Compound	Space group	System	Method	Result
α-alumina	R-3c	substitutional Hf on the Al site neighboring substitutional Hf on the Al site, charge +1, spin 1/2, about D3 symmetry, nucleus: Al with 6 O at 1.83 to 2.00 Å, 3.51 Å from the atom with the most spin, mean of 6 alike	r2SCAN on HSE06 geometries	²⁷Al quadrupolar coupling constant -3.34 MHz; net unpaired spin inside the atomic Voronoi polyhedron 0.001 electrons
aluminum nitride	-	substitutional Ca on the Al site neighboring substitutional Ca on the Al site, charge 0, spin 1, about C1 symmetry, nucleus: Al with 4 N at 1.85 to 1.90 Å, 3.45 Å from the atom with the most spin	HSE06	²⁷Al quadrupolar coupling constant 6.37 MHz; electric field gradient asymmetry parameter 0.86; net unpaired spin inside the atomic Voronoi polyhedron -0.007 electrons; integrated s spin density inside the atomic PAW sphere -0.003 electrons; p-projected spin magnetization within the atom's PAW sphere -0.006 electrons; integrated d spin density inside the atomic PAW sphere 0.003 electrons